Calculated properties

At the r2SCAN meta-GGA level, an O atom (bonded to 1 In, 1 Ga and 1 Zn; 3.58 Å from the defect) at interstitial H (charge -1; as a hydroxyl; nearest metals Ga at 2.4 Å, Zn at 2.5 Å, Zn at 2.5 Å, In at 2.6 Å and In at 3.1 Å) in low-density amorphous InGaZnO4 (5.24 g/cm³) (remark: not checked against measurements; a learned potential made the glass; metals trap two of the electrons, and in HSE06 such forms are almost never as stable as charge +1; includes a lasting rearrangement of the glass; without the cell's charged background, about 0.2 eV higher per unit of positive charge; with the core hole its sign may differ) shows an initial-state O 1s binding-energy shift (relative to its element's mean in the defect-free film) of -0.30 eV and an initial-state O 1s binding-energy shift (relative to the same atom without the defect) of -0.12 eV.